[DFT (r2SCAN)] 4H-silicon carbide, complex formed by the F interstitial and P replacing Si, 4H polytype, 0 charge state, Si site with 4 C neighbors at 1.88–1.89 Å: mean QTAIM charge q(C) of 2 atoms 1.6 Å from the centre of the defect = -2.33 e, mean QTAIM charge q(Si) of 2 atoms 2.2 Å from the centre of the defect = 2.75 e, Bader partial charge q on one carbon atom lying 2.5 Å from the defect center = -2.70 e, Bader partial charge q on one silicon atom lying 2.5 Å from the defect center = 2.71 e, Bader partial charge q on one silicon atom lying 2.6 Å from the defect center = 2.70 e, Bader partial charge q on one carbon atom lying 2.6 Å from the defect center = -2.47 e
[harmonic transition-state theory on RPBE//rev-vdW-DF2] the reaction CH3OH* → CH2OH* + H* on Si-terminated Mo5Si3(110): 200 °C forward rate constant, log10(k/s⁻¹) = 2.4, 300 °C forward rate constant, log10(k/s⁻¹) = 4.2, 400 °C forward rate constant, log10(k/s⁻¹) = 5.4, log10 of the backward rate constant in site⁻¹ s⁻¹ at 300 °C and unit coverages = 3.3, base-10 logarithm of the reactive sticking coefficient at 300 °C = -13.6
[DFT-PBEsol] supported Pt_5 cluster on bare GaN(10-10), without surface reaction (remark: the same calculation in r2SCAN+rVV10 missed its lab check; a larger cell may hold a lower, longer shape): energy of the heaped or upright form less the flat-lying form = 0.07 eV
[DFT (r2SCAN)] polar orthorhombic (Pca21) ZrO2 with Ca on 3.12% of the cation sites and compensating vacancies on 1.56% of the O sites, (001) film at 0% biaxial strain, one quasi-random Zr31CaO63 cell, uniform polarization reversal with oxygen crossing the cation planes, through Pbcm (remark: the same calculation in r2SCAN+rVV10 missed its lab check; real films switch at far lower fields): ideal coercive field from the steepest point of the switching energy profile, forward = 15.7 MV/cm, E_c (intrinsic, max. path slope, backward) = 15.6 MV/cm
[DFT (LDA)] wz-Al0.75Sc0.25N with a cation-site Ga concentration of 50%, σ = 0, single SQS configuration, Ga24Sc12Al12N48: open-circuit LA velocity along c, v_L^D = 7.77 km/s
[r2SCAN+rVV10//rev-vdW-DF2] elementary step CH2C(CH2)CH2O* + * → CH2C(CH)CH2O* + H* on Ru(10-15) (remark: not checked against measurements): Δ_rE for separately adsorbed species = -0.15 eV
[transition-state theory on optB88-vdW//r2SCAN+rVV10] clean W(110) surface, reaction Hf(NMe2)4 → Hf(NMe2)3* + NMe2* (Hf(NMe2)4 = tetrakis(dimethylamido)hafnium) at a full inhibitor layer of (dimethylamino)trimethylsilane (bound by SiMe3(NMe2) → SiC5H14N* + ½ H2; 2.0 per nm²), 1.48 nm² slab cell, gas phase at 10 Pa (remark: not checked against measurements; an unconfirmed saddle; other bonds change too; the inhibitors move aside, over an unknown barrier; with estimated vibrations): log10 of the first-order rate constant for reaction of the adsorbed species, in s⁻¹, at 250 °C = -10.0
[r2SCAN+rVV10] B3 (zinc blende) AlN substitutionally doped with 8.33 cation% Be and 8.33 anion% O, σ = 0, single SQS configuration, Al44Be4N44O4 (remark: not checked against measurements): total energy relative to the wurtzite structure = 43.6 meV per formula unit
[HISS] O vacancy with added Cl near the amorphous HfO2/amorphous In2O3 interface, z = 0.6 Å into amorphous In2O3, with z = 0 at interface 1 (remark: one site in one model; a lower structure may be missing; not checked against measurements): detachment energy of chlorine as a free atom when the Fermi level lies at the valence band edge of amorphous In2O3 = 0.00 eV, binding energy E_b referenced to an isolated Cl atom, positive for a bound state, for the Fermi level at the middle of the amorphous In2O3 band gap = 1.48 eV
[rev-vdW-DF2] SiHI2 adsorbed on Ni-terminated δ-Ni2Si(100) (axes b < a < c) (remark: some starts fell apart, so it may be short-lived): net adsorbate charge (Bader partitioning of the electron density) = 0.12 e, adsorption-induced work function change at a coverage of one adsorbate per 1.05 nm² = 0.08 eV, largest harmonic frequency of the adsorbed species = 2142 1/cm
[transition-state theory on r2SCAN+rVV10] TiN (100), bare, reaction [C6H6N]* + WF6 → F* + [C6H6N]WF5 at a full inhibitor layer of aniline (bound by aniline → C6H6N* + ½ H2; 4.5 per nm²), 1.78 nm² slab cell, gas phase at 10 Pa (remark: not checked against measurements; from a constrained structure, not a true saddle; in the adsorbed product the ligand only bridges to the surface; other bonds change too; the top may be a constrained point on the way into the layer; with estimated vibrations): common logarithm of the net per-site reaction rate in s⁻¹ at 250 °C, competition from other reactions ignored = -10.7, common logarithm of the net per-site reaction rate in s⁻¹ at 400 °C, competition from other reactions ignored = -8.2, common logarithm of the net per-site reaction rate in s⁻¹ at 550 °C, competition from other reactions ignored = -6.6
[LDA on r2SCAN+rVV10 geometries] 5-cation-layer free-standing (100) slab of α-PbO2-structured TiO2 (Pbcn), orientation given in the axes of a 4.5 × 5.5 × 4.9 Å cell, both faces clean (remark: not checked against measurements): surface energy (mean of both faces) = 1.51 J m-2, absolute difference in E_vac between the top and bottom surfaces = 0.00 eV
[B3LYP-D4/C-PCM] TS2 for cleavage of the In–N bond of the InN model cluster InCl2(H2O)-NH2 by HCl in water, 3 further explicit waters, etchant at 1 mol/L, its parts already together, a path on which the metal first binds the new group; at this point: In-N breaks: r(In–N_leaving) = 3.030 Å, imaginary-mode frequency ν_i (magnitude) = 139 1/cm
[transition-state theory on HSE06-D3(BJ)//r2SCAN+rVV10] OH- and NH-terminated β-Si3N4(0001) (6.0 OH/nm², 6.0 NH/nm²), reaction O-H* + HfCl4 → O-HfCl3* + HCl at a full inhibitor layer of bis(dimethylamino)dimethylsilane (bound by SiMe2(NMe2)2 + H* → SiC4H12N* + C2H7N; 2.0 per nm²), 1.50 nm² slab cell, gas phase at 10 Pa (remark: not checked against measurements; the slab has a lower form; with estimated vibrations): Arrhenius E_a of the reaction from the adsorbed state at 250 °C = 1.37 eV, log10 of the first-order rate constant for reaction of the adsorbed species, in s⁻¹, at 250 °C = -0.1, log10(k_rev/s⁻¹) at 250 °C = 10.3, base-10 logarithm of the reactive sticking coefficient, 250 °C = -9.8
[RPBE + a Boltzmann size-effect model] D022 NbPd3, monocrystalline, zero surface specularity, mean over crystallographic orientations (remark: not checked against measurements; its bulk resistivity comes from a calculation that missed its lab check): film resistivity ρ at t = 5 nm, T = 295 K = 30.8 micro-ohm cm, film resistivity ρ at t = 10 nm, T = 295 K = 23.4 micro-ohm cm, film resistivity ρ at t = 20 nm, T = 295 K = 19.5 micro-ohm cm, film resistivity ρ at t = 50 nm, T = 295 K = 17.0 micro-ohm cm
[PBEsol ΔSCF on r2SCAN+rVV10 geometries] 0.25 ML O(fcc)/Ir(111)-(2×2), C atom (bonded to H, 2 C and Mg, and to Ir of the surface) of intact adsorbed MgCp2, 0.98 nm⁻² coverage (remark: not checked against measurements; partly dissociated, with a bond stretched by over 18%): core-level C 1s binding-energy shift (relative to C bonded to H, 2 C and Mg in gaseous MgCp2, after adding the adsorbate-free surface's work function) = -0.25 eV
[LDA on r2SCAN+rVV10 geometries] a shorted capacitor of polar (Pca21) Hf0.5Zr0.5O2 (001) between W(110) electrodes, 8 cation planes thick, ordered alloy, bcc W strained to fit the film, abrupt single-domain model, polarization counted from cubic fluorite, with Al in place of all the outermost cations and 1/2 O removed for each outermost cation at its top interface (remark: not checked against measurements; such voltages were far off in lab checks, mostly with the wrong sign): V_built-in (top-electrode minus bottom-electrode electron barrier, zero electric displacement) = 0.14 V
[r2SCAN+rVV10] Y+Ta co-substituted Hf0.5Zr0.5O2 with the tetragonal P42/nmc structure (cation-site fractions: 12.5% Y, 12.5% Ta), σ = 0, single SQS configuration, Hf12Zr12Y4Ta4O64 (remark: this method missed its lab check): mean static relative permittivity at constant strain = 37.3, smallest principal static relative permittivity, strain-clamped = 22.8, intermediate principal static κ at fixed strain = 42.0, maximum principal value of the clamped static dielectric tensor (constant strain) = 47.1
[DFT-PBEsol] GaN (wurtzite), Be content 12.5% and Ti content 12.5% of cation sites, cell and ions relaxed to zero stress, one Ga36Be6Ti6N48 SQS cell, single ferroelectric domain (remark: not checked against measurements): elastic tensor component C11 = 320 GPa, elastic tensor component C12 = 130 GPa, elastic tensor component C13 = 107 GPa, elastic tensor component C33 = 315 GPa, elastic tensor component C44 = 85 GPa
[optB88-vdW//rev-vdW-DF2] SiBrCl2 on a C54 TiSi2(131) surface terminated by both Si and Ti atoms (indexed with a < b < c) (remark: the same calculation in rev-vdW-DF2 missed its lab check): formation energy (gas-phase reference states: HCl, SiH4, HBr, H2) = -4.69 eV
[a collision-limit estimate on r2SCAN-D4//PBE0-D3(BJ)] gas-phase reaction [Ti(OH)4]2 → 2 Ti(OH)4 (remark: not checked against measurements): common logarithm of an upper bound on the high-pressure-limit rate constant in s⁻¹ at 200 °C = 10.2, common logarithm of an upper bound on the high-pressure-limit rate constant in s⁻¹ at 300 °C = 11.9, common logarithm of an upper bound on the high-pressure-limit rate constant in s⁻¹ at 400 °C = 13.0
[RPBE//rev-vdW-DF2] reaction MoH2Cp2* → MoHCp2* + H* on Si-terminated hexagonal MoSi2(10-11): forward activation barrier from the adsorbed reactant = 0.30 eV, apparent activation energy relative to the gas-phase reactant = 0.33 eV
[transition-state theory on r2SCAN+rVV10] amorphous CaMgSi2O6, reaction Mg-O + H2O → Mg-OH + H-O of one molecule with one Mg-O bond, at one 1.97 Å bond picked as typical, with the attacked Mg bonded to 6 O, and the leaving O to 1 Si, 1 Mg and 1 Ca at angles of 101° and 129° to the bond (remark: not checked against measurements; a learned potential made the glass; other bonds change too; the search is unsure in glasses with a metal; includes the molecule's move from another atom, where it may react more easily; the attacked bond doesn't fully break; no tunnelling or back reaction): common logarithm of the rate constant in s⁻¹ at T = 400 °C, given a molecule neighboring the bond = 3.5, common logarithm of the rate constant in s⁻¹ at T = 900 °C, given a molecule neighboring the bond = 7.7
[CCSD(T) with measured sublimation enthalpies] balanced reaction Mo(CH2CHCHCH2)3(g) + 3 CH3CH2OH(g) ⟶ Mo(s) + 6 C2H4(g) + 3 CH3CHO(g): ΔH_298K for the reaction = 1.72 eV